Calculated properties

[PBE0-D3(BJ)//ωB97X-D3(BJ)] gas-phase dissociative attachment (e + ZrF4(CO) → CO + ZrF4⁻) (remark: not checked against measurements): thermochemical reaction threshold ΔE(0 K) = -0.28 eV
[r2SCAN] N on O's site in amorphous InGaZnO4 of low density (5.53 g/cm³), at an O site originally bonded to Zn at 1.82 Å, Ga at 1.90 Å, In at 2.21 Å, In at 2.49 Å (remark: a learned potential made the glass; not checked against measurements, and a related check on crystals missed; a single hole may be bound too weakly; one site in one model): (0/-) defect level below the bottom of the conduction band = 0.89 eV, (0/-) defect level above the top of the valence band = 0.36 eV
[scalar-relativistic CCSD(T)] an isolated pair of neutral Co and Kr atoms, lowest electronic state found, relative to the separate atoms (remark: not checked against measurements; less sure, as one determinant describes the pair poorly): interatomic potential energy U(r) at r = 1.5 Å = 12.56 eV, interatomic potential energy U(r) at r = 1.8 Å = 3.900 eV, interatomic potential energy U(r) at r = 2.2 Å = 1.151 eV
[r2SCAN] wurtzite ZnO, lithium–vacancy complex (LiZn–VO), lowest-energy configuration for each charge state (remark: not checked against measurements): relaxation volume at charge +1, Fermi level at the top of the valence band = 8.0 Å^3, Ω_rel for q = +1 with EF at the conduction-band minimum = 9.7 Å^3, rate of change of the formation energy with equibiaxial tensile strain in (001), charge +1, Fermi level at the top of the valence band = -104 meV/%, rate of change of the formation energy with uniaxial-stress tensile strain along [100], q = +1, Fermi energy at the valence band edge, lowest value over orientations = -30 meV/%, maximum strain derivative of the defect formation energy over orientations, uniaxial tension along [100], charge state +1, Fermi level at the VBM = -21 meV/%
[PBE0-D3(BJ)//ωB97X-D3(BJ)] dipolar dissociation (DD) channel e⁻ + CH2I → I⁻ + [CH2]⁺ + e⁻ (gas phase) (remark: not checked against measurements): thermochemical reaction threshold ΔE(0 K) = 10.37 eV
[r2SCAN ΔSCF on r2SCAN+rVV10 geometries] (101)-oriented α-cristobalite SiO2 with a single-silanol surface concentration of 4.9 × 10¹⁴ cm⁻², F atom (bonded to Si of the surface) of reacted PF5 (split into F4HOP (with OH from the slab, with no bond to the surface) and F (on Si)), surface concentration Γ = 0.61 nm⁻² (remark: its lab check passed, but had no case like this; other products may be lower): F 1s binding energy (referenced to the vacuum level of the adsorbate-free surface, calibrated to one measured line) = 692.46 eV
[transition-state theory on rev-vdW-DF2//r2SCAN+rVV10] clean (100)-oriented TiN surface, reaction MoO2Cl2 → MoO2Cl* + Cl* at a full inhibitor layer of diethyl sulfide (bound by Et2S → C2H5S* + C2H5*; 2.2 per nm²), less one molecule per cell,, 10 Pa gas pressure, 1.78 nm² cell (remark: not checked against measurements; from a constrained structure, not a true saddle; with estimated vibrations): Arrhenius activation energy of the reaction from the adsorbed state at 400 °C = 1.27 eV, log10 of the rate constant from the adsorbed state in s⁻¹ at 400 °C = 3.7, log10 of the reverse rate constant in s⁻¹ at 400 °C = 7.2, base-10 logarithm of the per-site forward rate in s⁻¹ at 400 °C, assuming no reverse reaction = 3.6
[scalar-relativistic MP2] an isolated pair of neutral B and Lu atoms, lowest electronic state found, spin-unrestricted (remark: unlike r2SCAN's): 2M_S at R = 0.2 Å = 2